First-principles data

Crystal & Space group & System & Method & Remark & Result \\
\hline
ordered Hf$_{0.5}$Zr$_{0.5}$O$_2$ & Pc & H$_\text{i}$–Al$_\text{Zr}$ pair, polar orthorhombic phase, Hf and Zr in alternate (001) planes, charge -2, C1 symmetry, local vibrational mode: the 3rd highest of 3 & r2SCAN & - & Δω$_{harm}$ (H→D at the defect) -289.7 cm^-1; harmonic H/D frequency ratio with the defect's H replaced by D 1.355; harmonic isotopic shift on replacing ¹⁶O with ¹⁸O at a site 2.28 Å from the defect's H -2.0 cm^-1 \\
diamond cubic Si & Fd$\bar{3}$m & H$_\text{i}$–Fe$_\text{i}$ pair, charge +1, Cs symmetry, local vibrational mode: the 2nd highest of 2, mainly a stretch of Si-H & r2SCAN & - & Δω$_{harm}$ (H→D at the defect) -356.3 cm^-1; harmonic H/D frequency ratio with the defect's H replaced by D 1.397 \\
4H-SiC & - & C$_\text{Si}$–Al$_\text{Si}$ pair, 4H polytype, charge -1, C1 symmetry, local vibrational mode: the 2nd highest of 3, in a phonon gap & r2SCAN & its lab check passed, but had no case like this & ¹²C→¹³C isotope shift of the harmonic frequency for the defect's C atom -3.5 cm^-1 \\
alpha-quartz SiO2 & P3221 & B on Si's site next to C on O's site, charge 0, C1 symmetry, local vibrational mode: the 2nd highest of 3, shared by the defect's C and B & r2SCAN & its lab check passed, but had no case like this & ¹¹B→¹⁰B isotope shift of the harmonic frequency for the defect's B atom 32.5 cm^-1; ¹²C→¹³C isotope shift of the harmonic frequency for the defect's C atom -5.8 cm^-1; harmonic isotopic shift on replacing ¹⁶O with ¹⁸O at a site 1.36 Å from the defect's B -20.1 cm^-1 \\
α-Al$_2$O$_3$ & R$\bar{3}$c & H$_\text{i}$–Hf$_\text{Al}$ pair, charge -1, C1 but nearly C3 symmetry, local vibrational mode: the highest of 3, mainly a stretch of Hf-H & r2SCAN & - & Δω$_{harm}$ (H→D at the defect) -683.4 cm^-1; harmonic H/D frequency ratio with the defect's H replaced by D 1.406 \\
c-BN & - & H$_\text{i}$ center, charge +1, Cs symmetry, local vibrational mode: the highest of 2, mainly a stretch of N-H & r2SCAN & rough, as the stretch pulls hard on its neighbours & Δω$_{harm}$ (H→D at the defect) -957.4 cm^-1; harmonic H/D frequency ratio with the defect's H replaced by D 1.374; harmonic wavenumber shift Δν for ¹⁵N-for-¹⁴N substitution at one nitrogen atom 1.00 Å from the defect's hydrogen -6.4 cm^-1 \\
monoclinic HfO$_2$ & P2$_1$/c & H$_\text{i}$–Si$_\text{Hf}$ pair, charge +1, C1 symmetry, local vibrational mode: the 5th highest of 6, mainly a stretch of O-Si & r2SCAN & its lab check passed, but had no case like this; may lie within the host's longitudinal optical band & Δω$_{harm}$ (²⁸Si→³⁰Si at defect Si) -11.1 cm^-1; harmonic isotopic shift on replacing ¹⁶O with ¹⁸O at a site 1.66 Å from the defect's Si -18.4 cm^-1 \\
bixbyite In$_2$O$_3$ & Ia$\bar{3}$ & N$_\text{O}$ center, charge -1, C1 symmetry, local vibrational mode: the only one, mainly a stretch of In-N & r2SCAN & its lab check passed, but had no case like this & change in harmonic vibrational frequency on ¹⁵N labelling of the ¹⁴N atom of the defect -19.8 cm^-1 \\
β-Ga$_2$O$_3$ & C2/m & H$_\text{i}$ center, charge +1, Cs symmetry, local vibrational mode: the 2nd highest of 3, a bend or wag of H across its bond to O & r2SCAN & - & Δω$_{harm}$ (H→D at the defect) -386.3 cm^-1; harmonic H/D frequency ratio with the defect's H replaced by D 1.383; harmonic isotopic shift on replacing ¹⁶O with ¹⁸O at a site 1.06 Å from the defect's H -1.9 cm^-1 \\
wurtzite GaN & - & F$_\text{N}$–B$_\text{Ga}$ pair, charge 0, C3v symmetry, local vibrational mode: the highest of 5 & r2SCAN & - & ¹¹B→¹⁰B isotope shift of the harmonic frequency for the defect's B atom 35.8 cm^-1 \\
InGaZnO4 & P2/m & Li on Zn's site next to N on O's site, Ga and Zn ordered in rows, charge +3, C1 symmetry, local vibrational mode: the 3rd highest of 3 found about its light atoms, mainly a stretch of O-Li & r2SCAN & its lab check passed, but had no case like this; further local modes may be missing; may lie within the host's longitudinal optical band & harmonic frequency shift on replacing the defect's ⁷Li with ⁶Li 35.0 cm^-1; harmonic isotopic shift on replacing ¹⁶O with ¹⁸O at a site 1.76 Å from the defect's Li -8.0 cm^-1 \\
rutile TiO$_2$ & - & H$_\text{i}$ center, charge +1, Cs symmetry, local vibrational mode: the highest of 2, mainly a stretch of O-H & r2SCAN & the perfect host has unstable modes in r2SCAN & Δω$_{harm}$ (H→D at the defect) -961.5 cm^-1; harmonic H/D frequency ratio with the defect's H replaced by D 1.375; harmonic isotopic shift on replacing ¹⁶O with ¹⁸O at a site 0.98 Å from the defect's H -11.2 cm^-1 \\
ZnTe & F$\bar{4}$3m & H$_\text{i}$–N$_\text{Te}$ pair, charge 0, C3v symmetry, local vibrational mode: the 2nd highest of 5, a bend or wag of H across its bond to N, 2-fold degenerate & r2SCAN & - & Δω$_{harm}$ (H→D at the defect) -214.2 cm^-1; harmonic H/D frequency ratio with the defect's H replaced by D 1.333; change in harmonic vibrational frequency on ¹⁵N labelling of the ¹⁴N atom of the defect -2.2 cm^-1 \\
beta-Si3N4 & P63/m & C on Si's site next to Ge on Si's site, charge +1, C1 symmetry, local vibrational mode: the 2nd highest of 2 & r2SCAN & - & ¹²C→¹³C isotope shift of the harmonic frequency for the defect's C atom -29.4 cm^-1 \\